Calculated properties

* cubic gold(I) sulfide in Pn3̄m, No. 224, uniaxial strain ∥ [111]: +1.6%: CHGNet 0.3.0 (machine-learned potential) energy relative to the unstrained structure -0.139 meV/atom, stress along the uniaxial loading direction (positive for tension) 0.009 GPa